Crystal & Space group & System & Functional & Result \\
\hline
URe2 & P63/mmc, hexagonal & - & mBEEF & DOS within ~0.4 eV of EF 1.691 states/eV per atom \\
Ca2Ni3P4 & P-4m2, tetragonal & Pt_Ni defect (site 1 of 3), substituted fraction x = 1/12 & DFT-HSE06 & substitution energy E_sub -0.2 eV \\